1. Pt2InTe3 (space group P-3m1): r²SCAN+rVV10, harmonic 1D u_rms(Te) at 298 K (r2SCAN+rVV10) 0.0879 Å